amorphous gallium-zinc oxide (5:1 Ga:Zn), O atom (bonded to 4 Ga; 2.90 Å from the defect) at an O vacancy (charge 0; the missing O was bonded to 3 Ga; nearest metals Ga at 1.6 Å, Ga at 1.6 Å, Ga at 2.3 Å, Ga at 3.3 Å and Ga at 3.7 Å) | r2SCAN (remark: such values missed their lab check; a learned potential made the glass) | quadrupole coupling C_Q of ¹⁷O 2.16 MHz | field-gradient asymmetry η 0.46
amorphous In-Zn oxide (In:Zn = 1:3), O atom (bonded to 4 Zn; 3.21 Å from the defect) at an O vacancy holding one H (charge +1; as H on metal; the missing O was bonded to 2 In and 2 Zn; nearest metals In at 2.1 Å, Zn at 2.2 Å, In at 2.5 Å, Zn at 2.7 Å and Zn at 2.7 Å) | HSE06 on r2SCAN geometries (remark: such values missed their lab check; a learned potential made the glass) | quadrupole coupling C_Q of ¹⁷O 4.83 MHz
a-InGaZnO (In:Ga:Zn = 4:2:3), O atom (bonded to 1 In, 1 Ga and 2 Zn at 1.91 to 2.21 Å), no defects, quench #2 | HSE06 on r2SCAN geometries (remark: such values missed their lab check; a learned potential made the glass) | quadrupole coupling C_Q of ¹⁷O 2.71 MHz
amorphous InGaZnO<sub>4</sub> with a low mass density of 4.75 g cm⁻³, O atom (bonded to 2 Ga and 1 Zn at 1.85 to 2.08 Å), no defects, quench #6 | LAK on r2SCAN geometries (remark: such values missed their lab check; a learned potential made the glass) | quadrupole coupling C_Q of ¹⁷O 4.53 MHz
a-InGaZnO (In:Ga:Zn = 4:1:1), O atom (neighbours Ga at 1.82 Å (which has 4 O), Zn at 2.07 Å (5 O), In at 2.10 Å (6 O); 2.65 Å from the defect) at interstitial H (charge -1; as H on metal; nearest metals In at 1.7 Å, In at 2.1 Å, In at 3.1 Å, Ga at 3.2 Å and Ga at 3.4 Å) | r2SCAN (remark: such values missed their lab check; a learned potential made the glass; usually not the lowest form at this charge) | quadrupole coupling C_Q of ¹⁷O 6.17 MHz | field-gradient asymmetry η 0.18
a-InGaZnO (In:Ga:Zn = 3:2:1), O atom (bonded to 2 In, 1 Ga and 1 Zn at 2.02 to 2.18 Å), no defects, quench #2 | LAK on r2SCAN geometries (remark: such values missed their lab check; a learned potential made the glass) | quadrupole coupling C_Q of ¹⁷O -2.78 MHz
a-InGaZnO (In:Ga:Zn = 5:1:6), O atom (bonded to 2 In and 2 Zn; 2.30 Å from the defect) at an O vacancy holding one H (charge -1; as H on metal; the missing O was bonded to 2 In and 2 Zn; nearest metals In at 1.6 Å, In at 1.9 Å, In at 2.5 Å, Zn at 2.5 Å and Zn at 2.8 Å) | LAK on r2SCAN geometries (remark: such values missed their lab check; a learned potential made the glass; it may ionize in a larger cell; metals trap two of the electrons, and in HSE06 such forms are almost never as stable as charge +1; includes a lasting rearrangement of the glass) | quadrupole coupling C_Q of ¹⁷O 3.10 MHz
a-InGaZnO (In:Ga:Zn = 10:1:1), O atom (bonded to 3 In; 2.09 Å from the defect) at interstitial H (charge -1; as a hydroxyl; nearest metals Zn at 2.5 Å, In at 2.6 Å, In at 2.6 Å, In at 3.0 Å and In at 3.3 Å) | HSE06 on r2SCAN geometries (remark: such values missed their lab check; a learned potential made the glass; it may ionize in a larger cell; metals trap two of the electrons, and in HSE06 such forms are almost never as stable as charge +1) | quadrupole coupling C_Q of ¹⁷O 3.87 MHz
a-InGaZnO (In:Ga:Zn = 1:3:6), O atom (bonded to 3 Zn; 3.63 Å from the defect) at an O vacancy (charge 0; the missing O was bonded to 1 Ga and 3 Zn; nearest metals Zn at 1.4 Å, Zn at 1.6 Å, Zn at 2.0 Å, Ga at 2.5 Å and Zn at 2.9 Å) | LAK on r2SCAN geometries (remark: such values missed their lab check; a learned potential made the glass) | quadrupole coupling C_Q of ¹⁷O 3.77 MHz
amorphous gallium-zinc oxide (1:1 Ga:Zn), O atom (bonded to 3 Ga; 3.09 Å from the defect) at interstitial H (charge +1; as a hydroxyl; nearest metals Ga at 2.4 Å, Ga at 2.4 Å, Ga at 2.9 Å, Ga at 3.1 Å and Ga at 3.7 Å) | LAK on r2SCAN geometries (remark: such values missed their lab check; a learned potential made the glass) | quadrupole coupling C_Q of ¹⁷O 5.26 MHz
amorphous In-Ga oxide (In:Ga = 3:1), O atom (bonded to 2 In and 1 Ga; 3.83 Å from the defect) at interstitial H (charge +1; as a hydroxyl; nearest metals Ga at 2.3 Å, In at 2.6 Å, In at 2.8 Å, In at 3.0 Å and In at 3.0 Å) | r2SCAN (remark: such values missed their lab check; a learned potential made the glass) | quadrupole coupling C_Q of ¹⁷O 5.22 MHz | field-gradient asymmetry η 0.49
amorphous In-Ga oxide (In:Ga = 1:5), O atom (bonded to 3 Ga; 2.88 Å from the defect) at an O vacancy holding one H (charge +1; as H on metal; the missing O was bonded to 1 In and 2 Ga; nearest metals Ga at 1.8 Å, In at 2.2 Å, Ga at 2.3 Å, Ga at 3.4 Å and Ga at 3.7 Å) | r2SCAN (remark: such values missed their lab check; a learned potential made the glass) | quadrupole coupling C_Q of ¹⁷O 5.00 MHz | field-gradient asymmetry η 0.54